First-principles data

RPBE at r²SCAN's lattice predicts that As at the Si position next to Mg at the Si position in 4H-SiC (4H polytype, charge +1, Cs symmetry) has an average Mg–C bond length over 4 bonds to the defect Mg of 2.095 Å.